Computed values

DFT-PBEsol run on CuPtCo (#156), (11-20) surface plane, 4.0 Å thick film finished: work function φ = 4.9 eV
RPBE run on FeNi (#66), (001) surface plane, 8.7 Å thick film finished: work function φ = 3.6 eV